Calculated properties

We ran r2SCAN+rVV10 with HSE06 band edges on niobium incorporated on the aluminum sublattice in ordered In0.75Al0.25As (P-43m, no. 215) (ordered phase of the alloy) (remark: spin-orbit coupling matters here, and is left out; less sure for a partly filled d or f shell; a charge may not be stable) and found that its (+2/+1) defect level above the top of the valence band is 0.30 eV and its (+2/+1) defect level below the bottom of the conduction band is 0.74 eV.

We ran r²SCAN on nickel incorporated on the yttrium sublattice in cubic Y2O3 (at the Y site with 6 O neighbors (average distance 2.28 Å), spin moment 2 μB in the -1 charge state and 1 μB in the -2 charge state, with the -2 charge state in a metastable structure) (remark: this method missed its lab check) and found that its (-1/-2) defect level above the top of the valence band is 4.06 eV and its (-1/-2) defect level below the bottom of the conduction band is 0.61 eV.

We ran DD-r2SCAN on the iron-hafnium pair (Fe_Ga–Hf_Ga) in beta-Ga2O3 (ground-state structure at each charge state q) (remark: not checked against measurements) and found that its (+1/0) defect level above the top of the valence band is 4.08 eV, its pressure derivative of the (+1/0) level position above the valence-band maximum is 17 meV/GPa and its rate of change with pressure of E_C − E_T for the (+1/0) level is 28 meV/GPa.

When interstitial O in amorphous In-Ga-Zn oxide (In:Ga:Zn = 2:1:3) (at a site where it rests at charge 0 as a peroxide ion, with O bonded to Ga at 1.91 Å, In at 2.38 Å, and O bonded to Zn at 2.01 Å, Zn at 2.02 Å, Zn at 2.15 Å) is calculated with HSE (remark: a learned potential made the glass; not checked against measurements, and a related check on crystals missed; a single hole may be bound too weakly; one site in one model; includes a lasting rearrangement of the glass), the (-1/-2) defect level above the top of the valence band is 0.64 eV.

When the nitrogen-tin pair (N_O–Sn_In) in bixbyite In2O3 (ground-state structure at each charge state q) is calculated with DD-r2SCAN (remark: not checked against measurements), the (+1/0) defect level above the top of the valence band is 1.97 eV, the pressure derivative of the (+1/0) level position above the valence-band maximum is -4 meV/GPa and the rate of change with pressure of E_C − E_T for the (+1/0) level is 40 meV/GPa.

When one Y atom inserted into an a-C:H network containing 36% hydrogen (cell average, taking the minimum-energy configuration from each cell) is calculated with r2SCAN+rVV10 on r2SCAN geometries (remark: not checked against measurements; the glass is a bond-switching model; an electronic state is unsure; charge or spin leaves the guest in some cells; inside a band), the (+2/+1) defect level above the top of the valence band is -0.70 eV.

We ran dielectric-dependent range-separated hybrid r2SCAN on Nb substituting for W next to C substituting for S in free-standing single-layer 2H-WS2 (remark: such values missed their lab check) and found that its (+1/0) defect level above the top of the valence band is 0.20 eV, its (+1/0) defect level below the bottom of the conduction band is 2.73 eV, its ε(+1/0) vs. vacuum is -6.23 eV, its (0/-1) defect level above the top of the valence band is 1.13 eV, its (0/-1) defect level below the bottom of the conduction band is 1.80 eV and its ε(0/-1) vs. vacuum is -5.30 eV.

We ran r2SCAN+rVV10 on r2SCAN geometries on interstitially incorporated Mo in amorphous GeSe (cell average, taking the minimum-energy configuration from each cell) (remark: not checked against measurements; a learned potential made the glass) and found that its (+2/+1) defect level above the top of the valence band is 0.19 eV and its (+1/0) defect level above the top of the valence band is 0.44 eV.